Relaxed structures from a DFT study of these cases:
- a 2-atom Al cluster on bare RuO2(110)
- a single Al adatom on bare RuO2(110)
- a 3-atom Al cluster on bare RuO2(110)
- a 4-atom Al cluster on bare RuO2(110)
- a 5-atom Al cluster on bare RuO2(110)
- a 6-atom Al cluster on bare RuO2(110)

They can include metastable forms and reference structures, such as a clean host or a free molecule. Learned potentials proposed many of the starting structures, and made any amorphous part.

A slab (Al5O72Ru36, net moment 2.4 μB), relaxed in PBEsol with the first 36 atoms held:
113
Lattice="11.253 0 0 -4.1649 10.4539 0 0 0 27.3" pbc="T T F"
O 0 0 2
O 8.684 1.742 2
O 6.114 3.484 2
O 3.544 5.227 2
O 0.975 6.969 2
O -1.595 8.711 2
O 2.367 0.725 3.229
Ru 4.342 0.871 3.229
Ru 9.968 0.871 3.229
O 6.316 1.017 3.229
O -0.202 2.467 3.229
Ru 1.772 2.613 3.229
Ru 7.399 2.613 3.229
O 3.747 2.759 3.229
O 8.481 4.21 3.229
Ru -0.797 4.356 3.229
Ru 4.829 4.356 3.229
O 1.177 4.502 3.229
O 5.912 5.952 3.229
Ru 2.259 6.098 3.229
Ru 7.886 6.098 3.229
O -1.393 6.244 3.229
O 3.342 7.694 3.229
Ru -0.31 7.84 3.229
Ru 5.316 7.84 3.229
O 7.291 7.986 3.229
O 0.772 9.437 3.229
Ru -2.88 9.582 3.229
Ru 2.747 9.582 3.229
O 4.721 9.728 3.229
O 0 0 4.457
O 8.684 1.742 4.457
O 6.114 3.484 4.457
O 3.544 5.227 4.457
O 0.975 6.969 4.457
O -1.595 8.711 4.457
O 4.336 0.875 5.122
O 1.772 2.613 5.126
O -0.791 4.352 5.123
O 7.893 6.094 5.114
O 5.316 7.84 5.114
O 2.74 9.587 5.114
Ru 5.616 0.007 6.335
Ru -2.071 5.219 6.335
Ru 3.546 5.229 6.345
Ru 6.605 6.966 6.326
Ru 4.028 8.714 6.326
Ru 7.087 10.451 6.345
O 1.967 0.135 6.387
O 6.709 1.602 6.382
Ru 8.677 1.747 6.399
Ru 3.045 1.75 6.365
O -0.602 1.877 6.387
O 4.147 3.35 6.387
Ru 0.5 3.476 6.366
Ru 6.12 3.48 6.399
O 8.088 3.624 6.382
O 1.578 5.092 6.387
O 5.522 5.36 6.362
O -0.994 6.825 6.382
Ru 0.968 6.973 6.399
O 2.936 7.114 6.362
O 7.697 8.567 6.362
Ru -1.588 8.707 6.399
O 0.374 8.855 6.382
O 5.11 10.321 6.362
O 7.886 6.098 7.546
O 5.316 7.84 7.544
O 2.747 9.582 7.546
O 4.331 0.879 7.578
O 1.772 2.613 7.588
O -0.786 4.348 7.578
O 3.589 5.293 8.233
O 7.043 10.387 8.233
O 8.642 1.765 8.363
O 6.156 3.461 8.363
O 0.938 7 8.363
O -1.558 8.681 8.363
Ru 9.931 0.79 9.43
Ru 4.867 4.437 9.43
Ru 7.888 6.096 9.425
Ru 2.321 6.162 9.43
Ru 5.316 7.84 9.438
Ru -2.941 9.518 9.43
Ru 2.744 9.584 9.425
Ru 4.432 0.81 9.478
Ru -0.887 4.417 9.478
O 5.933 5.992 9.538
O 3.371 7.729 9.538
O 7.262 7.952 9.538
O 4.7 9.689 9.538
O 2.387 0.714 9.641
O 6.361 1.002 9.647
O -0.219 2.481 9.641
Ru 1.772 2.613 9.581
O 3.764 2.746 9.641
O 8.437 4.224 9.648
O 1.158 4.512 9.641
O -1.423 6.28 9.648
O 0.802 9.401 9.647
Ru 7.399 2.613 9.658
Ru -0.31 7.84 9.658
O 8.948 1.796 10.927
O 5.85 3.43 10.927
O 1.022 6.704 10.927
O -1.642 8.977 10.927
O 0.132 0.194 11.06
O 3.412 5.032 11.06
Al 1.974 0.197 11.435
Al -0.547 1.907 11.435
Al 4.091 3.32 11.435
Al 1.57 5.029 11.435
Al 1.773 2.613 12.454

A slab (Al5O72Ru36, net moment 2.1 μB), relaxed in PBEsol with the first 36 atoms held:
113
Lattice="11.253 0 0 -4.1649 10.4539 0 0 0 27.3" pbc="T T F"
O 0 0 2
O 8.684 1.742 2
O 6.114 3.484 2
O 3.544 5.227 2
O 0.975 6.969 2
O -1.595 8.711 2
O 2.367 0.725 3.229
Ru 4.342 0.871 3.229
Ru 9.968 0.871 3.229
O 6.316 1.017 3.229
O -0.202 2.467 3.229
Ru 1.772 2.613 3.229
Ru 7.399 2.613 3.229
O 3.747 2.759 3.229
O 8.481 4.21 3.229
Ru -0.797 4.356 3.229
Ru 4.829 4.356 3.229
O 1.177 4.502 3.229
O 5.912 5.952 3.229
Ru 2.259 6.098 3.229
Ru 7.886 6.098 3.229
O -1.393 6.244 3.229
O 3.342 7.694 3.229
Ru -0.31 7.84 3.229
Ru 5.316 7.84 3.229
O 7.291 7.986 3.229
O 0.772 9.437 3.229
Ru -2.88 9.582 3.229
Ru 2.747 9.582 3.229
O 4.721 9.728 3.229
O 0 0 4.457
O 8.684 1.742 4.457
O 6.114 3.484 4.457
O 3.544 5.227 4.457
O 0.975 6.969 4.457
O -1.595 8.711 4.457
O 4.339 0.86 5.11
O 1.774 2.616 5.11
O -0.796 4.352 5.113
O 7.88 6.077 5.107
O 5.301 7.826 5.11
O 2.737 9.572 5.111
Ru 3.054 1.746 6.322
Ru 0.491 3.486 6.329
Ru -2.072 5.22 6.334
Ru 6.595 6.952 6.314
O 7.68 8.562 6.347
Ru 4.023 8.701 6.327
Ru 1.455 10.444 6.322
O 1.962 0.141 6.375
O 6.704 1.597 6.357
Ru 8.678 1.74 6.366
O -0.605 1.88 6.365
O 4.151 3.339 6.384
Ru 6.118 3.473 6.422
O 8.086 3.617 6.395
O 1.575 5.09 6.373
Ru 3.545 5.215 6.404
O 5.517 5.347 6.405
O -0.999 6.834 6.38
Ru 0.968 6.966 6.391
O 2.94 7.094 6.392
Ru -1.611 8.711 6.405
O 0.358 8.847 6.39
O 5.114 10.307 6.354
Ru 7.085 10.452 6.365
O 4.344 0.864 7.54
O 1.779 2.635 7.525
O 7.896 6.09 7.495
O 5.289 7.817 7.541
O 2.736 9.566 7.546
O -0.768 4.368 7.557
O 8.584 1.677 8.273
O 0.961 6.989 8.326
O 7.075 10.398 8.278
O 6.107 3.427 8.412
O 3.534 5.163 8.357
O -1.674 8.719 8.36
O -0.293 2.411 9.314
Ru 9.859 0.729 9.406
Ru 4.358 0.817 9.418
Ru 7.726 6.346 9.4
Ru 5.278 7.766 9.434
Ru 2.715 9.524 9.431
Ru 1.756 2.501 9.463
Ru -0.934 4.366 9.473
Ru 2.247 6.089 9.529
O 3.316 7.651 9.544
Ru -0.33 7.886 9.532
O 4.659 9.603 9.525
O 2.406 0.692 9.563
O 6.323 0.937 9.607
Ru 7.414 2.509 9.596
O 3.706 2.647 9.558
Ru 4.732 4.227 9.615
O 1.089 4.461 9.575
O -1.501 6.273 9.623
O 0.764 9.417 9.559
Ru -2.921 9.653 9.598
O 7.158 8.141 9.683
O 8.371 4.247 9.803
O 5.739 5.895 10.083
O -0.018 0.318 10.821
O 0.927 6.948 10.81
O 8.993 1.813 10.852
O 3.307 4.936 10.873
O -1.75 8.593 10.887
O 6.123 3.418 10.977
Al -0.39 2.118 11.136
Al 7.077 4.874 11.077
Al 1.786 4.094 11.354
Al -2.108 6.913 11.389
Al 0.17 5.92 12.048

A slab (Al5O72Ru36, net moment 2 μB), relaxed in PBEsol with the first 36 atoms held:
113
Lattice="11.253 0 0 -4.1649 10.4539 0 0 0 27.3" pbc="T T F"
O 0 0 2
O 8.684 1.742 2
O 6.114 3.484 2
O 3.544 5.227 2
O 0.975 6.969 2
O -1.595 8.711 2
O 2.367 0.725 3.229
Ru 4.342 0.871 3.229
Ru 9.968 0.871 3.229
O 6.316 1.017 3.229
O -0.202 2.467 3.229
Ru 1.772 2.613 3.229
Ru 7.399 2.613 3.229
O 3.747 2.759 3.229
O 8.481 4.21 3.229
Ru -0.797 4.356 3.229
Ru 4.829 4.356 3.229
O 1.177 4.502 3.229
O 5.912 5.952 3.229
Ru 2.259 6.098 3.229
Ru 7.886 6.098 3.229
O -1.393 6.244 3.229
O 3.342 7.694 3.229
Ru -0.31 7.84 3.229
Ru 5.316 7.84 3.229
O 7.291 7.986 3.229
O 0.772 9.437 3.229
Ru -2.88 9.582 3.229
Ru 2.747 9.582 3.229
O 4.721 9.728 3.229
O 0 0 4.457
O 8.684 1.742 4.457
O 6.114 3.484 4.457
O 3.544 5.227 4.457
O 0.975 6.969 4.457
O -1.595 8.711 4.457
O 4.333 0.877 5.118
O 1.777 2.616 5.121
O -0.785 4.359 5.114
O 7.898 6.103 5.111
O 5.324 7.848 5.106
O 2.737 9.595 5.108
Ru 5.612 0.013 6.341
Ru 0.496 3.482 6.334
O 8.095 3.627 6.349
Ru -2.07 5.229 6.324
Ru 6.608 6.973 6.317
Ru 4.022 8.726 6.307
Ru -0.001 0.009 6.387
O 1.971 0.137 6.383
O 6.714 1.614 6.383
Ru 3.063 1.738 6.355
Ru 8.685 1.75 6.396
O -0.599 1.886 6.369
O 4.151 3.351 6.388
Ru 6.119 3.491 6.365
O 1.577 5.09 6.38
Ru 3.538 5.234 6.378
O 5.51 5.374 6.358
O -0.98 6.832 6.391
Ru 0.988 6.971 6.415
O 2.947 7.121 6.362
O 7.694 8.582 6.381
Ru -1.586 8.713 6.384
O 0.378 8.849 6.385
O 5.112 10.325 6.376
O 7.897 6.092 7.539
O 5.324 7.845 7.516
O 2.726 9.597 7.516
O 4.324 0.873 7.566
O 1.777 2.608 7.578
O -0.792 4.359 7.552
O -0.018 0.062 8.326
O 8.719 1.785 8.339
O 6.2 3.561 8.274
O 3.515 5.266 8.306
O -1.595 8.699 8.309
O 1.036 6.955 8.39
Ru -0.767 4.371 9.427
Ru 4.896 4.473 9.413
Ru 7.938 6.099 9.427
Ru 5.37 7.843 9.39
O 6.419 1.011 9.523
Ru 1.746 2.663 9.468
Ru 7.451 2.694 9.52
O 5.99 6.004 9.511
Ru -0.324 7.799 9.537
O 7.31 7.942 9.482
Ru -2.96 9.542 9.5
Ru 2.923 9.484 9.462
Ru 4.45 0.875 9.571
Ru 9.994 0.897 9.618
O -0.197 2.515 9.633
O 3.781 2.774 9.6
O 8.53 4.253 9.598
O 1.178 4.518 9.592
Ru 2.303 6.07 9.647
O -1.374 6.234 9.559
O 0.842 9.406 9.56
O 4.831 9.71 9.592
O 3.447 7.614 9.662
O 2.388 0.75 9.763
O 0.067 0.038 10.702
O 5.991 3.497 10.774
O -1.629 8.754 10.849
O 8.569 1.608 10.93
O 3.612 4.924 10.925
O 1.089 7.17 10.926
Al 7.031 0.793 11.298
Al 1.337 8.909 11.309
Al -1.272 10.4 11.35
Al 4.266 3.238 11.387
Al 4.795 0.942 12.573

A slab (Al5O72Ru36, net moment 1.9 μB), relaxed in PBEsol with the first 36 atoms held:
113
Lattice="11.253 0 0 -4.1649 10.4539 0 0 0 27.3" pbc="T T F"
O 0 0 2
O 8.684 1.742 2
O 6.114 3.484 2
O 3.544 5.227 2
O 0.975 6.969 2
O -1.595 8.711 2
O 2.367 0.725 3.229
Ru 4.342 0.871 3.229
Ru 9.968 0.871 3.229
O 6.316 1.017 3.229
O -0.202 2.467 3.229
Ru 1.772 2.613 3.229
Ru 7.399 2.613 3.229
O 3.747 2.759 3.229
O 8.481 4.21 3.229
Ru -0.797 4.356 3.229
Ru 4.829 4.356 3.229
O 1.177 4.502 3.229
O 5.912 5.952 3.229
Ru 2.259 6.098 3.229
Ru 7.886 6.098 3.229
O -1.393 6.244 3.229
O 3.342 7.694 3.229
Ru -0.31 7.84 3.229
Ru 5.316 7.84 3.229
O 7.291 7.986 3.229
O 0.772 9.437 3.229
Ru -2.88 9.582 3.229
Ru 2.747 9.582 3.229
O 4.721 9.728 3.229
O 0 0 4.457
O 8.684 1.742 4.457
O 6.114 3.484 4.457
O 3.544 5.227 4.457
O 0.975 6.969 4.457
O -1.595 8.711 4.457
O 4.352 0.864 5.115
O 1.781 2.607 5.109
O -0.789 4.35 5.103
O 7.875 6.105 5.102
O 5.297 7.853 5.115
O 2.747 9.582 5.125
Ru 3.067 1.735 6.322
Ru 0.494 3.48 6.314
Ru 9.163 5.232 6.295
Ru 6.578 6.985 6.319
Ru 1.469 10.448 6.34
O 1.975 0.135 6.369
O 6.717 1.603 6.377
Ru 8.681 1.743 6.39
O -0.6 1.877 6.377
O 4.149 3.342 6.369
Ru 6.115 3.483 6.392
O 8.081 3.628 6.37
O 1.578 5.09 6.377
Ru 3.549 5.224 6.385
O 5.509 5.365 6.368
O -1 6.831 6.37
Ru 0.973 6.971 6.39
O 2.946 7.104 6.39
O 7.686 8.577 6.368
Ru -1.593 8.711 6.392
Ru 4.032 8.711 6.359
O 0.376 8.848 6.377
O 5.123 10.315 6.39
Ru -4.161 10.45 6.385
O 1.79 2.601 7.536
O -0.786 4.348 7.511
O 7.859 6.116 7.472
O 4.345 0.869 7.555
O 5.302 7.85 7.563
O 2.748 9.581 7.597
O 0.026 0.026 8.317
O 8.652 1.74 8.333
O 6.113 3.445 8.325
O 3.53 5.193 8.317
O 0.965 6.999 8.333
O -1.559 8.726 8.326
Ru 4.366 0.855 9.432
Ru 1.823 2.579 9.421
Ru -0.731 4.31 9.385
Ru 8.069 5.974 9.383
Ru 9.999 0.968 9.526
O -0.121 2.473 9.495
Ru 4.804 4.28 9.526
O 1.202 4.424 9.495
O 6.002 5.852 9.469
Ru 2.181 6.034 9.526
O 7.417 7.939 9.469
Ru -2.819 9.634 9.526
Ru 2.724 9.598 9.485
O 2.413 0.733 9.576
O 6.302 1.004 9.61
Ru 7.409 2.6 9.612
O 3.756 2.715 9.576
O 8.581 4.133 9.576
O -1.284 6.18 9.576
Ru -0.294 7.836 9.612
Ru 5.43 7.763 9.555
O 0.779 9.454 9.61
O 3.352 7.683 9.818
O 4.736 9.724 9.817
O 8.704 1.722 10.692
O 1.001 6.958 10.692
O 11.214 0.007 10.869
O 6.241 3.665 10.928
O 3.524 5.26 10.869
O -1.716 8.527 10.928
Al 6.48 5.405 11.247
Al 8.009 7.661 11.247
Al 4.006 6.884 11.367
Al 5.719 9.412 11.366
Al 5.932 7.423 12.968

A slab (Al5O72Ru36, net moment 3.7 μB), relaxed in PBEsol with the first 36 atoms held:
113
Lattice="11.253 0 0 -4.1649 10.4539 0 0 0 27.3" pbc="T T F"
O 0 0 2
O 8.684 1.742 2
O 6.114 3.484 2
O 3.544 5.227 2
O 0.975 6.969 2
O -1.595 8.711 2
O 2.367 0.725 3.229
Ru 4.342 0.871 3.229
Ru 9.968 0.871 3.229
O 6.316 1.017 3.229
O -0.202 2.467 3.229
Ru 1.772 2.613 3.229
Ru 7.399 2.613 3.229
O 3.747 2.759 3.229
O 8.481 4.21 3.229
Ru -0.797 4.356 3.229
Ru 4.829 4.356 3.229
O 1.177 4.502 3.229
O 5.912 5.952 3.229
Ru 2.259 6.098 3.229
Ru 7.886 6.098 3.229
O -1.393 6.244 3.229
O 3.342 7.694 3.229
Ru -0.31 7.84 3.229
Ru 5.316 7.84 3.229
O 7.291 7.986 3.229
O 0.772 9.437 3.229
Ru -2.88 9.582 3.229
Ru 2.747 9.582 3.229
O 4.721 9.728 3.229
O 0 0 4.457
O 8.684 1.742 4.457
O 6.114 3.484 4.457
O 3.544 5.227 4.457
O 0.975 6.969 4.457
O -1.595 8.711 4.457
O 4.348 0.868 5.113
O 1.773 2.614 5.113
O -0.802 4.36 5.113
O 7.881 6.103 5.121
O 5.317 7.841 5.125
O 2.753 9.579 5.121
Ru 0.002 0.003 6.347
Ru 3.061 1.741 6.326
Ru 0.485 3.488 6.326
Ru 3.543 5.226 6.347
Ru 9.161 5.235 6.332
Ru 1.473 10.447 6.332
O 1.979 0.134 6.361
O 6.715 1.6 6.381
Ru 8.678 1.747 6.402
O -0.607 1.887 6.361
O 4.153 3.341 6.362
Ru 6.121 3.481 6.401
O 8.083 3.629 6.38
O 1.567 5.094 6.362
O 5.511 5.363 6.387
O -0.999 6.83 6.381
Ru 0.969 6.974 6.402
Ru 6.588 6.979 6.365
O 2.943 7.104 6.387
O 7.691 8.578 6.388
Ru -1.588 8.708 6.402
Ru 4.045 8.703 6.365
O 0.38 8.852 6.38
O 5.123 10.319 6.388
O 4.342 0.872 7.543
O 1.773 2.614 7.543
O -0.797 4.356 7.543
O 7.876 6.106 7.573
O 5.317 7.841 7.585
O 2.758 9.576 7.572
O 0.049 0.072 8.232
O 3.498 5.159 8.232
O 8.647 1.776 8.362
O 6.153 3.454 8.362
O 0.932 6.995 8.362
O -1.549 8.69 8.362
Ru 4.346 0.871 9.422
Ru 10.03 0.941 9.427
Ru 1.774 2.616 9.44
Ru 4.77 4.29 9.426
Ru -0.8 4.36 9.422
Ru 2.22 6.019 9.427
Ru -2.838 9.666 9.426
O 2.391 0.768 9.534
O -0.172 2.506 9.535
O 3.719 2.726 9.534
O 1.156 4.463 9.534
Ru 7.982 6.036 9.472
Ru 2.655 9.648 9.472
O 6.287 1.056 9.644
O 8.513 4.173 9.645
O 5.934 5.944 9.623
O -1.344 6.232 9.645
O 3.327 7.712 9.622
Ru 5.318 7.842 9.585
O 7.31 7.973 9.624
O 0.728 9.453 9.644
O 4.702 9.741 9.622
Ru 7.4 2.615 9.656
Ru -0.308 7.843 9.656
O 8.727 1.47 10.923
O 6.073 3.76 10.923
O 1.247 7.034 10.923
O -1.863 8.652 10.923
O 3.679 5.426 11.042
O 6.956 10.259 11.042
Al 5.525 5.44 11.419
Al 3.011 7.147 11.418
Al 7.626 8.54 11.419
Al 5.11 10.243 11.418
Al 5.319 7.842 12.457

A slab (Al5O72Ru36, net moment 0.1 μB), relaxed in PBEsol with the first 36 atoms held:
113
Lattice="11.253 0 0 -4.1649 10.4539 0 0 0 27.3" pbc="T T F"
O 0 0 2
O 8.684 1.742 2
O 6.114 3.484 2
O 3.544 5.227 2
O 0.975 6.969 2
O -1.595 8.711 2
O 2.367 0.725 3.229
Ru 4.342 0.871 3.229
Ru 9.968 0.871 3.229
O 6.316 1.017 3.229
O -0.202 2.467 3.229
Ru 1.772 2.613 3.229
Ru 7.399 2.613 3.229
O 3.747 2.759 3.229
O 8.481 4.21 3.229
Ru -0.797 4.356 3.229
Ru 4.829 4.356 3.229
O 1.177 4.502 3.229
O 5.912 5.952 3.229
Ru 2.259 6.098 3.229
Ru 7.886 6.098 3.229
O -1.393 6.244 3.229
O 3.342 7.694 3.229
Ru -0.31 7.84 3.229
Ru 5.316 7.84 3.229
O 7.291 7.986 3.229
O 0.772 9.437 3.229
Ru -2.88 9.582 3.229
Ru 2.747 9.582 3.229
O 4.721 9.728 3.229
O 0 0 4.457
O 8.684 1.742 4.457
O 6.114 3.484 4.457
O 3.544 5.227 4.457
O 0.975 6.969 4.457
O -1.595 8.711 4.457
O 4.339 0.859 5.109
O 1.773 2.614 5.108
O -0.797 4.351 5.112
O 7.879 6.076 5.106
O 5.3 7.825 5.108
O 2.736 9.571 5.111
Ru 3.053 1.745 6.32
Ru 0.491 3.485 6.325
Ru -2.073 5.219 6.332
Ru 6.595 6.952 6.313
O 7.68 8.562 6.343
Ru 4.023 8.701 6.325
Ru 1.454 10.443 6.321
O 1.961 0.14 6.375
O 6.703 1.597 6.354
Ru 8.678 1.739 6.37
O -0.605 1.879 6.366
O 4.15 3.338 6.382
Ru 6.117 3.473 6.425
O 8.085 3.615 6.397
O 1.575 5.09 6.373
Ru 3.544 5.214 6.408
O 5.516 5.346 6.406
O -0.999 6.833 6.379
Ru 0.967 6.964 6.395
O 2.94 7.093 6.394
Ru -1.612 8.71 6.409
O 0.356 8.846 6.391
O 5.113 10.306 6.352
Ru 7.084 10.451 6.367
O 4.343 0.863 7.538
O 1.78 2.635 7.521
O 7.897 6.091 7.492
O 5.288 7.817 7.537
O 2.735 9.565 7.544
O -0.765 4.366 7.551
O 8.575 1.668 8.274
O 0.956 6.986 8.326
O 7.07 10.386 8.276
O 6.096 3.419 8.409
O 3.528 5.159 8.358
O -1.679 8.713 8.36
O -0.303 2.402 9.3
Ru 9.852 0.715 9.399
Ru 4.345 0.812 9.416
Ru 7.711 6.338 9.398
Ru 5.271 7.758 9.431
Ru 2.708 9.515 9.432
Ru 1.746 2.495 9.458
O 3.698 2.644 9.549
Ru -0.947 4.359 9.464
Ru 2.241 6.083 9.527
O 3.308 7.643 9.532
Ru -0.337 7.881 9.529
O 0.757 9.414 9.549
O 4.652 9.595 9.517
O 2.393 0.686 9.551
O 6.31 0.925 9.599
Ru 7.399 2.498 9.591
Ru 4.727 4.219 9.615
O 1.079 4.455 9.571
O -1.511 6.265 9.623
Ru -2.927 9.644 9.596
O 7.148 8.135 9.689
O 8.361 4.238 9.799
O 5.732 5.89 10.086
O -0.024 0.314 10.813
O 8.984 1.807 10.836
O 0.921 6.944 10.807
O 3.302 4.928 10.87
O -1.757 8.587 10.888
O 6.114 3.41 10.977
Al -0.4 2.115 11.119
Al 7.073 4.861 11.074
Al 1.785 4.086 11.348
Al -2.118 6.908 11.383
Al 0.16 5.906 12.032

A slab (Al5O72Ru36), relaxed in PBEsol with the first 36 atoms held:
113
Lattice="11.253 0 0 -4.1649 10.4539 0 0 0 27.3" pbc="T T F"
O 0 0 2
O 8.684 1.742 2
O 6.114 3.484 2
O 3.544 5.227 2
O 0.975 6.969 2
O -1.595 8.711 2
O 2.367 0.725 3.229
Ru 4.342 0.871 3.229
Ru 9.968 0.871 3.229
O 6.316 1.017 3.229
O -0.202 2.467 3.229
Ru 1.772 2.613 3.229
Ru 7.399 2.613 3.229
O 3.747 2.759 3.229
O 8.481 4.21 3.229
Ru -0.797 4.356 3.229
Ru 4.829 4.356 3.229
O 1.177 4.502 3.229
O 5.912 5.952 3.229
Ru 2.259 6.098 3.229
Ru 7.886 6.098 3.229
O -1.393 6.244 3.229
O 3.342 7.694 3.229
Ru -0.31 7.84 3.229
Ru 5.316 7.84 3.229
O 7.291 7.986 3.229
O 0.772 9.437 3.229
Ru -2.88 9.582 3.229
Ru 2.747 9.582 3.229
O 4.721 9.728 3.229
O 0 0 4.457
O 8.684 1.742 4.457
O 6.114 3.484 4.457
O 3.544 5.227 4.457
O 0.975 6.969 4.457
O -1.595 8.711 4.457
O 4.334 0.877 5.116
O 1.778 2.618 5.12
O -0.786 4.359 5.113
O 7.898 6.103 5.11
O 5.325 7.848 5.106
O 2.739 9.594 5.106
Ru 5.612 0.013 6.335
Ru 3.063 1.738 6.35
Ru 0.496 3.483 6.332
O 8.095 3.627 6.349
Ru -2.07 5.23 6.323
Ru 6.609 6.973 6.316
Ru 4.024 8.726 6.304
Ru 0 0.01 6.391
O 1.972 0.137 6.382
O 6.714 1.614 6.383
Ru 8.686 1.75 6.402
O -0.599 1.886 6.368
O 4.151 3.35 6.389
Ru 6.119 3.49 6.367
O 1.578 5.091 6.382
Ru 3.539 5.233 6.386
O 5.511 5.374 6.358
O -0.979 6.832 6.391
Ru 0.988 6.971 6.421
O 2.947 7.12 6.363
O 7.695 8.582 6.381
Ru -1.585 8.714 6.388
O 0.378 8.85 6.384
O 5.111 10.326 6.377
O -0.792 4.36 7.549
O 7.898 6.092 7.538
O 5.326 7.845 7.514
O 2.725 9.598 7.51
O 4.323 0.872 7.559
O 1.777 2.609 7.572
O -0.02 0.063 8.324
O 8.723 1.786 8.341
O 6.203 3.569 8.271
O 3.515 5.271 8.314
O -1.597 8.697 8.308
O 1.037 6.956 8.39
Ru -0.766 4.372 9.424
Ru 4.901 4.477 9.415
Ru 7.938 6.102 9.428
Ru 5.37 7.847 9.389
O 6.42 1.012 9.509
Ru 1.747 2.668 9.463
Ru 7.451 2.698 9.516
O 5.992 6.007 9.512
Ru -0.324 7.8 9.533
O 7.31 7.943 9.48
O 0.846 9.407 9.546
Ru -2.966 9.543 9.498
Ru 2.932 9.482 9.451
Ru 4.455 0.877 9.558
Ru 10.001 0.899 9.62
O -0.193 2.517 9.628
O 3.788 2.774 9.577
O 8.531 4.255 9.595
O 1.178 4.521 9.583
Ru 2.299 6.073 9.648
O -1.373 6.234 9.555
O 4.837 9.717 9.599
O 2.39 0.752 9.747
O 3.446 7.613 9.671
O 0.077 0.052 10.709
O 5.988 3.487 10.773
O -1.628 8.762 10.841
O 8.568 1.608 10.922
O 3.605 4.907 10.916
O 1.091 7.182 10.927
Al 7.028 0.8 11.286
Al 1.328 8.92 11.3
Al -1.267 10.408 11.335
Al 4.261 3.212 11.367
Al 4.799 0.923 12.586

A slab (Al5O72Ru36), relaxed in PBEsol with the first 36 atoms held:
113
Lattice="11.253 0 0 -4.1649 10.4539 0 0 0 27.3" pbc="T T F"
O 0 0 2
O 8.684 1.742 2
O 6.114 3.484 2
O 3.544 5.227 2
O 0.975 6.969 2
O -1.595 8.711 2
O 2.367 0.725 3.229
Ru 4.342 0.871 3.229
Ru 9.968 0.871 3.229
O 6.316 1.017 3.229
O -0.202 2.467 3.229
Ru 1.772 2.613 3.229
Ru 7.399 2.613 3.229
O 3.747 2.759 3.229
O 8.481 4.21 3.229
Ru -0.797 4.356 3.229
Ru 4.829 4.356 3.229
O 1.177 4.502 3.229
O 5.912 5.952 3.229
Ru 2.259 6.098 3.229
Ru 7.886 6.098 3.229
O -1.393 6.244 3.229
O 3.342 7.694 3.229
Ru -0.31 7.84 3.229
Ru 5.316 7.84 3.229
O 7.291 7.986 3.229
O 0.772 9.437 3.229
Ru -2.88 9.582 3.229
Ru 2.747 9.582 3.229
O 4.721 9.728 3.229
O 0 0 4.457
O 8.684 1.742 4.457
O 6.114 3.484 4.457
O 3.544 5.227 4.457
O 0.975 6.969 4.457
O -1.595 8.711 4.457
O 4.332 0.876 5.108
O 1.761 2.62 5.114
O -0.798 4.355 5.125
O 7.904 6.085 5.113
O 5.326 7.833 5.101
O 2.738 9.587 5.102
Ru 5.62 0.003 6.311
Ru 3.046 1.748 6.32
Ru 0.479 3.489 6.337
Ru 6.624 6.952 6.315
Ru 4.038 8.705 6.294
Ru 11.251 0 6.396
O 1.964 0.141 6.368
O 6.714 1.607 6.374
Ru 8.685 1.74 6.395
O -0.604 1.88 6.374
O 4.138 3.348 6.367
Ru 6.109 3.487 6.389
O 8.078 3.622 6.389
O 1.573 5.09 6.373
Ru 3.542 5.227 6.396
Ru 9.169 5.227 6.356
O 5.515 5.36 6.368
O -0.998 6.834 6.389
Ru 0.975 6.966 6.395
O 2.949 7.105 6.369
O 7.693 8.571 6.367
Ru -1.601 8.713 6.389
O 0.37 8.847 6.375
O 5.121 10.309 6.368
O 4.324 0.882 7.53
O 5.345 7.819 7.469
O 2.734 9.59 7.508
O 1.768 2.615 7.553
O -0.801 4.356 7.592
O 7.899 6.088 7.558
O -0.005 0.034 8.326
O 8.713 1.739 8.335
O 6.089 3.457 8.317
O 3.508 5.215 8.326
O 0.986 6.939 8.335
O -1.581 8.741 8.317
Ru 4.291 0.903 9.415
Ru 1.749 2.627 9.432
Ru 5.134 7.961 9.377
Ru 2.679 9.626 9.382
O 6.234 1.008 9.489
Ru 7.368 2.512 9.527
Ru -0.775 4.338 9.48
Ru 4.767 4.3 9.524
O 5.787 5.995 9.466
Ru -0.23 7.902 9.526
O 7.202 8.083 9.466
O 0.747 9.512 9.488
Ru -2.854 9.657 9.524
O 2.358 0.768 9.568
Ru 9.957 0.882 9.614
O -0.188 2.479 9.605
O 3.701 2.749 9.569
O 1.169 4.481 9.605
Ru 2.242 6.1 9.614
Ru 7.774 6.172 9.551
O 3.236 7.758 9.584
O 4.62 9.8 9.584
O 8.468 4.211 9.809
O -1.401 6.252 9.806
O 8.664 1.758 10.693
O 0.948 6.976 10.694
O 6.154 3.478 10.866
O 3.665 5.41 10.925
O -1.577 8.672 10.866
O 6.96 10.268 10.926
Al 5.193 6.274 11.243
Al 6.722 8.53 11.242
Al 7.486 4.525 11.362
Al -2.056 7.047 11.361
Al 7.27 6.512 12.967
